Simulation summary

At the PBEsol, Reuss's bound at 300 K level, DyInPb2 (space group P4/mmm) shows a Reuss bulk modulus at 300 K by PBEsol of 54.6 GPa.